Formula	Symmetry	Theory	Bulk modulus [GPa]
orthorhombic O4 Ti2 V1	Fdd2, no. 43	r2SCAN+U	176
La4Bi2SbTe	P2/m	r2SCAN+rVV10	56